α-cristobalite SiO₂(101) slab bearing 4.9 single silanols (≡Si-OH) per square nanometer of surface, band of the bend of OH bonded to Ga and Hf (mixed with the Hf-O stretch of O bonded to Ga and Hf; Hf-O stretch of OH bonded to Hf; one mode per cell) at the reacting site after the step Hf-O-H* + GaMe3 → Hf-O-GaMe2* + CH4 (earlier: HfCl4 binds at O-H and loses Cl as HCl, then H2O replaces the grafted group's Cl with OH, releasing HCl (three times)), 1.6 nm² surface cell
functional: r²SCAN+rVV10
remark: the product may have lower forms
contribution of the assigned motion to the band: 37 %